DFT results

Task: estimate the r²SCAN+rVV10 result for tetragonal UPaK2S6 (No. 123).
Answer: field gradient Vzz (K) 0.066 ×10²¹ V/m², field gradient's asymmetry (K) 0.96, quadrupole coupling size (K) 0.097 MHz and highest NQR line (K) 0.055 MHz

Task: estimate the HSE result for monoclinic AlGa2Te3 (No. 12).
Answer: theoretical least direct gap 1.97 eV, theoretical band gap with spin-orbit coupling 1.85 eV and theoretical least direct gap with spin-orbit coupling 1.90 eV

Q: What does r²SCAN give for Y2ScHfP4 (P2/m)?
A: The colour CIELAB (L*) is 67, the colour CIELAB (a*) is -3, the colour CIELAB (b*) is -3 and the colour CIELAB (C*) is 4.

Task: estimate the r²SCAN result for hexagonal IrRe (No. 187).
Answer: electrons per atom (filled shells, Re 5d) 5.9, band centre from the Fermi level (filled shells, Re 5d) -3.59 eV, electrons per atom (filled shells, Ir 5d) 7.8 and band centre from the Fermi level (filled shells, Ir 5d) -4.24 eV

Q: What does r²SCAN give for monoclinic Sc4BBr5 (No. 12)?
A: The daylight through a 10 nm film is 63 %, the width of hyperbolic range is 0.53 eV and the mean interband ε2 from 800 to 2500 nm is 1.4.

Task: estimate the r²SCAN result for orthorhombic PtRh2Mo (No. 40).
Answer: interband ε2 (3 eV) 32 and interband ε2 (5 eV) 8.5

Task: estimate the r²SCAN result for Ca2PtIrO6 (C2/m).
Answer: distance to the next valence band of its spin 0.39 eV

Q: What does r²SCAN give for Ti6Ga2C (P4/mmm)?
A: The colour CIELAB (L*) is 77, the colour CIELAB (a*) is -2, the colour CIELAB (b*) is 1 and the colour CIELAB (C*) is 2.